{"formula": "(100)-oriented Sc5Bi4Te surface", "sg": "I4/m, No. 87", "case": "9.3 Å film", "xc": "r2SCAN", "average DOS within approximately ±0.2 eV of the Fermi level [states/eV per atom]": 0.403}
{"formula": "TiIrGe", "sg": "Pnma", "xc": "PBEsol", "volume per atom [Å³ per atom]": 15.0}